Calculated properties

An O atom (bonded to 1 In, 1 Ga and 2 Zn; 2.90 Å from the defect) at an O vacancy holding one H (charge +1; as H on metal; the missing O was bonded to 2 Ga and 1 Zn; nearest metals Ga at 1.7 Å, Zn at 2.2 Å, Ga at 2.2 Å, Zn at 2.8 Å and Ga at 3.2 Å) in amorphous indium gallium zinc oxide with an atomic ratio of In:Ga:Zn = 2:3:1 was studied in LAK on r2SCAN geometries (remark: such values missed their lab check; a learned potential made the glass; includes a lasting rearrangement of the glass), where its nuclear quadrupole coupling constant C_Q of ¹⁷O equals 2.98 MHz. the reaction Rh(cod)(Cp)* → Rh(cyclo[CCH2CH2CHCHCH2CH2CH])(Cp)* + H* on Rh(211) precovered with 11.2 H per nm² (1.78 nm² cell, cod: 1,5-cyclooctadiene) was studied in RPBE//rev-vdW-DF2 (remark: an adsorbate's ring lies on the surface, and has nearly left its metal; the barrier may be too high, as the path starts above the reactants' lowest state; the reactant is unbound in this method, so this means little), where its reaction barrier measured from the adsorbed reactant equals 1.91 eV. Within a mean-field microkinetic model on rev-vdW-DF2 (worse than guessing on published processes), thermal ALD of Ru on Ru(10-11) from Ru(C2H5)Cp(CO)2, then O2, then H2 (doses: 10 Pa for 2 s then 100 Pa for 10 s then 100 Pa for 10 s, with 5 s purges) (remark: this model missed its lab check; the model has no sink for the precursor's carbon, so any that stays limits growth; saturation is unsure, as dense layers rebuild the surface; no growth of Ru, with solid C favoured; that may be false, as this functional puts deposition too far uphill) is found to have a net Ru growth per cycle at 100 °C of 0.00 atoms/nm². H_i near the interface of Al0.25Ga0.75As grown pseudomorphically on GaAs(001) (2.8 Å into the Al0.25Ga0.75As from interface 1, bonded to 1 As + 1 Ga at charge +1, bonded to 1 Al at charge -1) was studied in hybrid DFT (HSE06) (remark: one site in one model; its depth differs with its charge; this method missed its lab check; includes rebonding), where its mass-weighted atomic displacement on charge capture or emission, ΔQ (+1/-1) equals 8.6 amu^½ Å. Within DFT (r2SCAN), the recoil ejection of Hf from the surface of reconstructed clean monoclinic HfO2(001) after replacing O with S at a density of 8.5 per nm² (kick along the outward normal to the Hf atom, which has 2 Hf-O and 4 Hf-S bonds to the surface and lies 1.38 Å below the highest atom, 1.06 nm² cell at 0 K) is found to have a mean length of its Hf-O bonds to the surface before the kick of 2.17 angstrom, a mean length of its Hf-S bonds to the surface before the kick of 2.50 angstrom, a q_Bader of the kicked Hf (before the kick) of 2.27 e, a mean Bader charge ⟨q_O⟩ of its bonding partners before the recoil of -1.33 e and a mean Bader charge ⟨q_S⟩ of its bonding partners before the recoil of -1.08 e. CF3(ads) on a-Al2O3, OH site density 7.2 /nm² (coverage 0.90 per nm², intact) was studied in rev-vdW-DF2//r2SCAN+rVV10 (remark: not checked against measurements; one small patch, and a learned potential made the glass; the surface is metastable, as it has a lower form), where its adsorbate binding energy Eb (more negative = stronger binding) equals -0.30 eV. polar o-HfO2 co-doped on the cation sublattice with Sc (6.25%) and V (6.25%) (stress-free, one quasi-random Hf28Sc2V2O64 cell, uniform polarization reversal through the tetragonal structure) was studied in r2SCAN+rVV10 (remark: not checked against measurements; the tetragonal structure is distorted), where its polarization reversal barrier equals 32.9 meV per formula unit, its ΔE between final and initial polarization states, E_final − E_initial, with dopants kept on their original sites equals -1.0 meV per formula unit and its spontaneous polarization Ps (half the switched charge along c) equals 44.9 μC/cm². Within r2SCAN+rVV10, the reaction Si-C + H2S → Si-SH + H-C of one molecule with one Si-C bond in a-SiC:H with 42 at.% H (modeled as Si40C44H60) (at one 1.88 Å bond picked as typical, with the attacked Si bonded to 4 C, and the leaving C to 2 H and 2 Si at angles of 107°, 108° and 111° to the bond) (remark: the glass is a bond-switching model) is found to have a zero-point shift in the energy of the molecular precursor state at the bond (free gas and empty glass as reference) of 0.06 eV, a ZPE correction to the TS energy (relative to the gas-phase molecule and the empty glass) of 0.10 eV and a zero-point energy correction to the reaction energy (relative to the free gas and the empty glass) of 0.22 eV. A Zn atom (neighbours O at 1.94, 1.98 and 2.02 Å; H at 1.60 Å; nearest metal Zn at 2.65 Å; 1.6 Å from the defect) at an O vacancy holding one H (charge -1; as H on metal; the missing O was bonded to 1 Ga and 2 Zn; nearest metals Zn at 1.3 Å, Zn at 2.0 Å, Ga at 2.7 Å, Ga at 3.2 Å and Ga at 3.4 Å) in amorphous Ga-Zn oxide (Ga:Zn = 1:2) was studied in LAK on r2SCAN geometries (remark: such values missed their lab check; a learned potential made the glass; metals trap two of the electrons, and in HSE06 such forms are almost never as stable as charge +1), where its ⁶⁷Zn quadrupolar coupling constant C_Q equals 19.5 MHz and its electric field gradient asymmetry parameter equals 0.72. Ba-site K in rhombohedral barium metatitanate (with the pure elements as reservoirs) was studied in hybrid DFT (HSE06) (remark: not checked against measurements), where its energy of defect formation with the Fermi level at the gap centre equals 3.42 eV, its stable charge state q at midgap EF equals -1 e, its formation energy in the +1 charge state with the Fermi level at the valence band maximum equals 4.03 eV and its formation energy in the -1 charge state with the Fermi level at the valence band maximum equals 5.50 eV. The vacancy–Ca complex (V_O–Ca_Ga) in beta-gallium sesquioxide (charge +1, on the Ga site with 4 O at 1.84 to 1.87 Å, the O site with 3 Ga at 1.84 to 1.94 Å and the Ga site with 6 O at 1.94 to 2.07 Å) was studied in DFT (r2SCAN), where its Q_O (Bader, single atom at r = 4.4 Å from the defect centre) equals -1.31 e and its Q_Ga (Bader, single atom at r = 4.6 Å from the defect centre) equals 1.87 e. Si-site Tc in 4H-carborundum in P63mc (4H polytype, charge 0, spin 1/2, on the quasi-cubic site of Si, about C1 symmetry, nucleus: Si with 4 C at 1.88 to 1.90 Å, 3.02 Å from the atom with the most spin) was studied in r2SCAN on HSE06 geometries (remark: the isotropic part lacks core polarization), where its Si-29 contact hyperfine constant equals -53.2 MHz and its silicon-29 dipolar hyperfine coupling constant (A∥ − A_iso)/2 equals -3.64 MHz. Within rev-vdW-DF2, solid C2H9B3Cl2N4 (SMILES CN(C)B1NB(Cl)NB(Cl)N1) (molecular crystal, space group P-1, 4 formula units per primitive cell) (remark: this method missed its lab check on differences between like compounds; this functional's sublimation energies depend on the pseudopotentials) is found to have an E_sub (no ZPE or thermal corrections) of 99.7 kJ/mol, a Δ_subH at 298 K of 94.2 kJ/mol, a crystal dissociation energy into unrelaxed monomers of 101.5 kJ/mol and a negative of the monomer deformation energy in the crystal (−E_def) of -1.8 kJ/mol. an O vacancy in the interface region of SiO2 on Si(001), model 3 (0.9 Å into the Si from interface 1, total charge 0, reaction: Si-Si + H2O → Si-OH + H-Si) was studied in HSE06 + transition-state theory with a kT/h prefactor (remark: one path at one site in one model; the bonds that change differ from those named; the reactants have a lower arrangement; not checked against measurements), where its log10 of the zero-point-energy-corrected forward reaction frequency in Hz (s⁻¹) at 125 °C equals 9.6 and its log10 of the zero-point-energy-corrected forward reaction frequency in Hz (s⁻¹) at 400 °C equals 11.2. Within RPBE at r2SCAN's lattice, the vacancy–Si complex (V_Hf–Si_Hf) in zircon-type hafnium(IV) silicate (charge -4, C2 symmetry) is found to have an average distance between the defect Si atom and 2 neighboring O atoms of 1.604 angstrom. A recoiling O atom in InGaZnO4 (layered, Ga/Zn-ordered structure, axes b < a < c, bonded to 2 Ga and 2 Zn, 182-atom cell at 0 K, kicked along [1 -0.3 -0.75], 42° from pointing at a bonded neighbour, on a line that passes 0.3 Å from the O atom 2.6 Å ahead) was studied in r2SCAN molecular dynamics (remark: may be off, as a trajectory didn't conserve energy well), where its max. KE of any other atom (E_PKA = 22.6 eV) equals 7.6 eV and its max. KE of any other atom (E_PKA = 24.8 eV) equals 9.6 eV. Within hybrid DFT (HSE06), a near-interface O vacancy in HfO2/SiO2/strained Si0.75Ge0.25(001) (in-plane lattice constant of Si) (1.3 Å into the amorphous SiO2 from interface 1, the upper (001) face of Si0.75Ge0.25 against SiO2, at a site bonded to 2 Si) (remark: one site in one model) is found to have a total spin moment in charge state +2 of 0.00 μB and a nearest Si–Si spacing across the vacancy for q = +2 of 4.90 angstrom. Intact adsorbed MoCl5 on bare Ta(110) (coverage 0.81 per nm²) was studied in r2SCAN on r2SCAN+rVV10 geometries (remark: at best metastable, as a reacted form is lower), where its surface work function in the presence of the adsorbate equals 5.18 eV. Within hybrid DFT (HSE06), an oxygen divacancy (V_O–V_O) in low quartz (silicon(IV) oxide) (net spin 0 μB at charge 0 and 1 μB at charge -1, in a metastable form at charge 0) is found to have a mass-weighted structural difference ΔQ = (Σ mi ΔR_i²)^½ between charge states 0 and -1 of 3.76 amu^½ Å and a largest atomic displacement between the 0 and -1 charge states of 0.36 angstrom. An O atom (bonded to Ga and As of the surface) of adsorbed atomic O on clean (110) surface of GaAs (coverage 0.74 per nm²) was studied in HSE06 ΔSCF on r2SCAN+rVV10 geometries (remark: its lab check passed, but had no case like this; a bond of the surface opens), where its O 1s BE (vs. E_vac of the adsorbate-free surface, one-point calibration to experiment) equals 534.68 eV. Within hybrid DFT (HSE06), interstitial O2 in amorphous In-Zn-O (In:Zn = 1:2) (remark: a learned potential made the glass; not checked against measurements, and a related check on crystals missed) is found to have a site-to-site standard deviation of the 0/-2 thermodynamic transition level (sites beside voids) of 0.22 eV and a site-to-site standard deviation of the 0/-1 thermodynamic transition level (sites beside voids) of 0.37 eV. SiMe3Cl adsorbed on bare monoclinic ZrO2(001) (coverage 0.93 per nm², intact) was studied in rev-vdW-DF2//r2SCAN+rVV10 (remark: not checked against measurements; the surface is metastable, as it has a lower form; at best metastable, as a reacted form is lower in r2SCAN+rVV10; a bond of the surface opens), where its adsorbate binding energy Eb (more negative = stronger binding) equals -1.10 eV. The reaction Ge2H5* + H* → GeH2* + GeH4(g) (elimination from an adsorbed fragment; the group's GeH3 leaves with the other site's H, and its Ge atom bonds to that site) at the two atoms of one dimer (Si-Ge2H5 and Si-H) on otherwise hydrogen-terminated Si(001)-2×1 surface (2.36 nm² cell) was studied in r2SCAN+rVV10 (remark: the saddle covers only part of the step), where its ZPE correction to the forward activation energy equals -0.11 eV. Within PBE0-D3(BJ)/SMD//B3LYP-D4, the aqueous cleavage of the W-O bond of WO2(OH)-OWO2OH (a cluster model of WO3) by acetic acid (3 further explicit waters, etchant at 1 mol/L, a path on which the metal first binds the new group) (remark: this method missed its lab check; the change with temperature is unreliable; the metal has fewer neighbors than in many solids, so may react far more easily than its film; the metal may hold too few waters; ωB97M-V's barriers on metals are below measured ones; forms with a further bridge, which can be much lower, were left out) is found to have a log10 of the reaction rate per bond in 1/s from the Eyring equation at 80 °C with 1 M etchant of 6.8. Within LAK on r2SCAN geometries, a Ga atom (bonded to 5 O; to 4 O without the defect; 2.64 Å from the defect) at interstitial H (charge -1; as a hydroxyl; nearest metals Ga at 2.4 Å, In at 2.6 Å, Ga at 2.6 Å, Ga at 2.9 Å and In at 3.2 Å) in a-InGaO (In:Ga = 1:5) (remark: such values missed their lab check; a learned potential made the glass; metals trap two of the electrons, and in HSE06 such forms are almost never as stable as charge +1; includes a lasting rearrangement of the glass) is found to have a quadrupole interaction constant C_Q of the ⁷¹Ga nucleus of 13.2 MHz. Within RPBE on rescaled rev-vdW-DF2 geometries, outward diffusion of H at the Mo(111) surface (the most weakly bound atom of an adsorbed layer of 9.7 H atoms/nm² (5 per cell), with the others left on the surface, from its most stable site up to 2.15 Å deep to that on the surface) (remark: not checked against measurements) is found to have an effective barrier for the overall process, ZPE not included of 0.26 eV. Within transition-state theory on PBEsol with r2SCAN+rVV10's prefactor, a single Ni adatom on Cu(100) under 3% of biaxial tension (remark: not checked against measurements; the prefactor is assumed, and may be tenfold off) is found to have a surface exchange rate per path for the adatom at 25 °C of 130000 s⁻¹, a surface exchange rate per path for the adatom at 100 °C of 4.3e+06 s⁻¹, a surface exchange rate per path for the adatom at 250 °C of 2.3e+08 s⁻¹ and a surface exchange rate per path for the adatom at 400 °C of 2.1e+09 s⁻¹. Within r2SCAN on r2SCAN+rVV10 geometries, a C atom (in C9H15Pt; bonded to 3 H and Pt; 5.8 Å above the adsorbate-free surface's top heavy atom; one of 2 alike) of the adsorbed product of the step Pt(MeCp)Me3 → C9H15Pt* + H* (Pt(MeCp)Me3 dissociates at a C-H bond of the ring's methyl) on pristine platinum (111) substrate (coverage 0.94 per nm²) (remark: the program warned about the relaxation's electronic state; the product may have lower forms) is found to have a Bader charge on C in the ground state of -0.08 e. Within r2SCAN ΔSCF on HSE06 geometries, an O atom (bonded to 1 Si at 1.61 Å and 1 Hf at 2.15 Å with an angle of 125°; 6.3 Å from the defect's centre; 0.7 Å into the amorphous SiO2 from the interface) at interstitial H (charge -1; 0.4 Å into the amorphous SiO2 from the interface) in a stack of interface model of orthorhombic Hf0.5Zr0.5O2(100) on a-SiO2 (remark: atoms' shifts narrowly missed their lab check; one small model of the interface; the alloy is an ordered stand-in) is found to have a change in the same atom's O 1s binding energy on introducing the defect of -0.19 eV. Within RPBE//r2SCAN+rVV10, the removal of one surface atom as TaO2(g) on cubic TaN(100) from a bare start, with 7.8 N per nm² substituted, each by 2 O (0.77 nm² cell) (remark: not checked against measurements; a rebuilt layer, which a real surface needn't reach; an upper bound; r2SCAN+rVV10's magnetism here may be an artefact; the slab may be too thin; the starting surface has a lower form) is found to have a removal energy of the most easily removed site found, with surface species providing any ligands of 6.72 eV. Within LAK on r2SCAN geometries, a Ga atom (bonded to 4 O at 1.79 to 1.88 Å) in amorphous indium gallium zinc oxide with an atomic ratio of In:Ga:Zn = 1:3:6 (defect-free, quenched sample 7) (remark: such values missed their lab check; a learned potential made the glass) is found to have a quadrupole interaction constant C_Q of the ⁷¹Ga nucleus of -16.6 MHz. polar orthorhombic (Pca21) HfO2 with In on 6.25% of the cation sites and compensating vacancies on 1.56% of the O sites ((001) film at -2% biaxial strain, one quasi-random Hf30In2O63 cell, uniform polarization reversal with oxygen crossing the cation planes, through Pbcm) was studied in r2SCAN+rVV10 (remark: not checked against measurements), where its polarization reversal barrier equals 162.1 meV per formula unit, its ΔE between final and initial polarization states, E_final − E_initial, with dopants kept on their original sites equals 10.6 meV per formula unit and its spontaneous polarization Ps (half the switched charge along c) equals 67.6 μC/cm².